Computed values

At the DFT (LDA) level, Sr6Pb2SO in Fm-3m shows a Voigt–Reuss–Hill shear modulus of 31.40 GPa, a modulus of elasticity (Hill average) of 76.41 GPa, a highest Γ-point phonon frequency of the simulation cell of 327.6 1/cm, a Poisson's ratio ν_H in the Hill approximation of 0.217, a longitudinal wave speed c_L in a polycrystal of 3.952 km/s and a polycrystalline transverse sound velocity of 2.376 km/s. At the PET-OMAD-S (machine-learned potential) level, TiRuAl5 in P4/mmm shows a Voigt–Reuss–Hill shear modulus of 63.14 GPa, a modulus of elasticity (Hill average) of 159.6 GPa, an elastic stiffness coefficient c11 of 196.1 GPa, an elastic stiffness coefficient c12 of 52.13 GPa, an elastic stiffness coefficient c13 of 81.64 GPa and an elastic stiffness coefficient c33 of 191.5 GPa.